Computed values

gas-phase protolysis Pt(MeCp)(CH3)Cl2 + HCl → Pt(MeCp)Cl3 + CH4 | ωB97X-D3(BJ) | length of the first reactant's platinum–carbon bond undergoing reaction 2.05 Å | Mayer bond index for the Pt-C bond that reacts in the first reactant 0.90 | atomic charge of Pt in the first reactant from Hirshfeld population analysis 0.50 e | H–Cl bond length (reacting bond, second reactant) 1.28 Å | Mayer bond order of the second reactant's reacting hydrogen–chlorine bond 0.99
the product complex of the gas-phase protolysis Pt(CH2CHCH2)2 + CH3C(O)OH → Pt(CH2CHCH2)(CH3C(O)O) + CH3CHCH2, singlet | ωB97X-D3(BJ) | scissile Pt–C bond distance 2.17 Å | Mayer bond order of the reaction's scissile Pt–C bond 1.12 | scissile H–O bond distance 3.39 Å | Mayer bond order of the reaction's scissile H–O bond 0.00 | d(Pt–O) for the bond formed by the reaction 2.09 Å | MBO of the Pt–O bond that forms in the reaction 0.57